When SrInTaO$_5$(10$\bar{2}$) surface [C2/c] (terminated by O over O and SrInTaO, from the bulk band edges) is calculated with r2SCAN, the ionization potential is 5.88 eV. When IrSb$_2$(100) surface [P2$_1$/c] (terminated by Sb over Ir, from the bulk band edges) is calculated with HSE06, the ionization potential is 4.84 eV.